Computed values

crystal & symmetry & functional & conduction-band effective mass [m_0] \\
\hline
C$_{3}$H$_{3}$KO$_{3}$ & P2$_{1}$/c & r2SCAN+rVV10 & 4.10 \\
Ca2 Cl1 I3 & C2/m & r2SCAN+rVV10 & 0.81 \\